Computed values

EuWO4 [I4_1/a, no. 88] was studied in r2SCAN, where its E_f equals -2.86 eV atom⁻¹.

Pt5Zn4Al [P4/mmm, no. 123] was studied in r2SCAN, where its G equals 75.0 GPa, its E equals 200 GPa, its Poisson's coefficient ν equals 0.33, its calculated density equals 14.8 g/cc, its bulk modulus of elasticity equals 197 GPa and its Ranganathan–Ostoja-Starzewski anisotropy index equals 0.44.

C16H14 [P21] was studied in r²SCAN + spin-orbit coupling, where its valence-band spin splitting Δ_v equals 0.00 meV and its magnitude of the conduction-band spin splitting equals 0.00 meV.

Within r²SCAN+rVV10, LaScTe3 [Pnma] is found to have an elastic constant C11 of 104 GPa, an elastic constant C12 of 36.0 GPa, an elastic constant C13 of 39.2 GPa, an elastic constant C22 of 85.8 GPa, an elastic constant C23 of 30.5 GPa and an elastic constant C33 of 64.9 GPa.

V4Rh4Pt5 [I4/m, no. 87] was studied in r2SCAN, where its product of resistivity and electron mean free path along the least favourable axis equals 22.0 ×10⁻¹⁶ Ω m².

Cs2NiIrO6 [P-3m1, no. 164] was studied in r²SCAN + spin-orbit coupling, where its MAE density equals -15.1 MJ/m³ and its magnetocrystalline anisotropy energy equals -17 meV per magnetic atom.

BaFeMo2O8 [C2/m, no. 12] was studied in r²SCAN+U, where its valence band edge splitting ΔE_v between spin channels equals 1.51 eV and its energy separation between the spin-up and spin-down conduction band minima equals 0.37 eV.

Within r2SCAN, Pd12Te [P-1, no. 2] is found to have an E_f of -0.08 eV atom⁻¹.

Within r2SCAN, Sc4NiIr3 [I4/mmm] is found to have a density of states at the Fermi level of 0.40 per eV per atom.

Ge2WF8 [P-1] was studied in r²SCAN+U+rVV10 shifted to the HSE06 gap, where its computed blueshift of the absorption onset from the bandgap equals 1.03 eV, its photon energy at which the direct absorption coefficient reaches 10 μm⁻¹ equals 5.35 eV, its direct optical absorption coefficient α at λ = 589 nm equals 0.00 per μm and its ideal PCE at 0.5 μm absorber thickness (direct transitions only) equals 1.4 %.

Within r²SCAN shifted to the HSE06 gap, Y3BiO7 [Cmcm, no. 63] is found to have a refractive index at 589 nm for light polarized along a of 2.14, a refractive index n_b at 589 nm of 2.12 and a n_c(589 nm) of 2.07.

Within r²SCAN+rVV10, Co2AuTa4Se12 [C2/m, no. 12] is found to have a computed band gap with SOC of 0.00 eV.

Within r2SCAN, Sr2Ir5Ga4 [Fmmm, no. 69] is found to have a density of states at the Fermi level of 0.57 per eV per atom.

Within r²SCAN+U+rVV10, Ni(N2H5)2(SO4)2 [P-1] is found to have a conduction-band effective mass 9° off the bc-plane normal of 35 m_e.

Within r²SCAN+U shifted to the HSE06 gap, SnW(PO4)2 [C2/m, no. 12] is found to have a refractive index n_b at 589 nm of 1.98, a refractive index at 589 nm in a direction 34° from the a axis of 2.04 and a principal refractive index at 589 nm (axis inclined 36° to c) of 2.10.

The 193Ir Mössbauer parameters of Ca4RuIr2 [C2/m, no. 12] was studied in r2SCAN, where its isomeric shift of iridium referred to Ir metal equals 2.32 mm/s.

Within r2SCAN, alpha-OsP4 is found to have a V/N of 15.5 A^3/atom.

BaFe2GeN2 [P2_1/m, no. 11] was studied in r2SCAN, where its product of resistivity and electron mean free path along the least favourable axis equals 542 ×10⁻¹⁶ Ω m².

Within r²SCAN+U, ZnFe(O2)F5 [Imma] is found to have a logarithmic volume derivative of the magnetic moment of 0.03 and a bulk modulus of elasticity of 18.5 GPa.

KPbTiCl6 [Cc, no. 9] was studied in r²SCAN+U+rVV10, where its E_f equals -1.81 eV atom⁻¹.

Within r2SCAN, PrRu4As12 [Im-3] is found to have a quadrupole asymmetry parameter for arsenic of 0.46, an unsigned quadrupole coupling constant (QCC) of As of 106 MHz and a highest As NQR frequency of 55.0 MHz.

Within r2SCAN, K4CePa3O12 [Im-3m] is found to have a density of states at the Fermi level of 0.41 per eV per atom.

Ca3Pd2Sb3 [Cmcm, no. 63] was studied in r2SCAN, where its mean Bader basin volume V_Bader of Ca equals 14.8 Å^3, its mean Bader basin volume V_Bader of Pd equals 25.5 Å^3 and its mean Bader basin volume V_Bader of Sb equals 33.7 Å^3.

AgPt2Se4 [P2/m, no. 10] was studied in r2SCAN, where its G equals 25.2 GPa, its E equals 68.1 GPa, its Poisson's coefficient ν equals 0.35, its calculated density equals 8.64 g/cc, its bulk modulus of elasticity equals 75.8 GPa and its Ranganathan–Ostoja-Starzewski anisotropy index equals 0.57.

BiF4 [I4/mmm, no. 139] was studied in r²SCAN+rVV10, where its m_n* parallel to the (001) plane equals 1.6 m_e.

monoclinic RbTaO3 was studied in r2SCAN, where its m_e* equals 5.00 m_e.

BaMg4Ge2Si [P4/mmm, no. 123] was studied in r2SCAN, where its per-atom electron population of the occupied Si(3p) states equals 4.5 and its occupied Si 3p band center relative to the Fermi level equals -2.62 eV.

RbMg2Cl5 [Cmcm] was studied in r²SCAN+rVV10, where its m_e* equals 0.43 m_e.

Within r2SCAN, Pd8Zn2As [Immm, no. 71] is found to have a V_zz at the Zn nucleus of -1.08 ×10²¹ V/m², a quadrupole asymmetry parameter for zinc of 0.28, an unsigned quadrupole coupling constant (QCC) of Zn of 3.20 MHz, a highest Zn NQR frequency of 0.946 MHz, a V_zz at the As nucleus of 10.3 ×10²¹ V/m² and a quadrupole asymmetry parameter for arsenic of 0.48.

Within r2SCAN, URuAl [P-62m, no. 189] is found to have a V/N of 18.4 A^3/atom.

LiUGeO5 [C2/c, no. 15] was studied in r²SCAN+U, where its mean Bader basin volume V_Bader of Li equals 3.9 Å^3, its mean Bader basin volume V_Bader of U equals 15.6 Å^3, its mean Bader basin volume V_Bader of Ge equals 7.7 Å^3 and its mean Bader basin volume V_Bader of O equals 16.7 Å^3.

Rb3Sc2TiTe6 [C2/m, no. 12] was studied in r²SCAN+rVV10, where its m_e* equals 2.90 m_e.